Relaxed structures from a DFT study of these cases:
- a layer of atomic O on the Si-terminated ZrSi2(021) surface; axes c < a < b, 4.9 O atoms/nm²
- subsurface interstitial O under the Si-terminated ZrSi2(021) surface; axes c < a < b
- inward diffusion of O at the Si-terminated ZrSi2(021) surface; axes c < a < b
- outward diffusion of O at the Si-terminated ZrSi2(021) surface; axes c < a < b
- the transition state for diffusion of O into the Si-terminated ZrSi2(021) surface; axes c < a < b

They can include metastable forms, forms that only their symmetry keeps from distorting, and reference structures, such as a clean host or a free molecule. Many lattices were held, and may come from another functional. Learned potentials proposed many of the starting structures, and made any amorphous part.

A slab (3 O, 32 Si and 16 Zr atoms), relaxed in rev-vdW-DF2 with the first 16 atoms held:
51
Lattice="8.4584 0 0 -1.6152 7.2137 0 0 0 25.7" pbc="T T F"
Si 7.926 1.775 5.5
Si 7.119 5.381 5.5
Si 4.59 1.028 5.852
Si 3.782 4.634 5.852
Zr 1.922 0.43 6.544
Zr 1.115 4.037 6.544
Zr 6.049 3.248 6.8
Zr 5.241 6.855 6.8
Si 3.381 2.651 7.493
Si 2.574 6.258 7.493
Si 0.045 1.904 7.844
Si -0.763 5.511 7.844
Si 6.331 1.417 8.789
Si 5.524 5.024 8.789
Si 2.995 0.67 9.141
Si 2.187 4.277 9.141
Zr 0.321 0.08 9.865
Zr -0.478 3.67 9.866
Zr 4.449 2.898 10.13
Zr 3.649 6.492 10.133
Si 1.793 2.313 10.819
Si 0.999 5.942 10.825
Si 6.854 1.537 11.101
Si 6.09 5.141 11.137
Si 4.756 1.069 12.121
Si 3.96 4.672 12.137
Si 1.47 0.299 12.422
Si 0.637 4.016 12.44
Zr 5.599 6.866 13.145
Zr 6.412 3.377 13.174
Zr 2.886 2.557 13.421
Zr 2.1 6.166 13.439
O 7.649 1.63 13.729
Si -0.576 5.69 14.148
Si 0.43 2.486 14.408
Si 5.215 1.182 14.466
Si 4.57 4.814 14.503
Si 3.095 0.73 15.482
Si 2.465 4.353 15.473
Si 7.363 3.752 15.845
Si 6.669 7.027 15.95
Zr 3.943 6.62 16.418
Zr 4.76 2.937 16.462
Zr 0.566 5.726 16.853
Zr 1.279 2.34 17.04
Si 7.054 1.572 17.199
Si 6.345 5.216 17.548
Si 3.483 0.798 17.812
Si 3.006 4.551 17.905
O 1.361 4.225 18.245
O -0.256 1.895 18.335

A slab (3 O, 32 Si and 16 Zr atoms), relaxed in rev-vdW-DF2 with the first 16 atoms held:
51
Lattice="8.4584 0 0 -1.6152 7.2137 0 0 0 25.7" pbc="T T F"
Si 7.926 1.775 5.5
Si 7.119 5.381 5.5
Si 4.59 1.028 5.852
Si 3.782 4.634 5.852
Zr 1.922 0.43 6.544
Zr 1.115 4.037 6.544
Zr 6.049 3.248 6.8
Zr 5.241 6.855 6.8
Si 3.381 2.651 7.493
Si 2.574 6.258 7.493
Si 0.045 1.904 7.844
Si -0.763 5.511 7.844
Si 6.331 1.417 8.789
Si 5.524 5.024 8.789
Si 2.995 0.67 9.141
Si 2.187 4.277 9.141
Zr 0.321 0.07 9.847
Zr -0.48 3.676 9.845
Zr 4.46 2.891 10.144
Zr 3.646 6.499 10.134
Si 1.806 2.288 10.798
Si 0.996 5.909 10.813
Si 6.896 1.543 11.148
Si 6.088 5.13 11.133
Si 4.733 1.062 12.115
Si 3.96 4.683 12.166
Si 1.422 0.316 12.422
Si 0.615 3.973 12.42
Zr 5.579 6.912 13.091
Zr 6.402 3.317 13.153
Zr 2.875 2.528 13.439
Zr 2.077 6.159 13.458
Si 0.258 2.003 14.126
Si -0.525 5.449 14.07
Si 5.255 1.178 14.465
Si 4.603 4.858 14.558
O 8.177 0.511 14.843
Si 3.081 0.763 15.505
Si 2.442 4.316 15.48
Si 7.485 3.546 15.746
Zr 4.748 2.926 16.461
Zr 3.882 6.616 16.496
Si 6.698 7.2 16.466
Zr 0.54 5.703 16.82
Zr 1.23 2.403 17.218
Si 6.311 5.049 17.354
Si 7.003 1.74 17.481
Si 3.46 0.801 17.832
Si 2.987 4.595 17.921
O 1.347 4.306 18.301
O -0.302 2.167 18.593
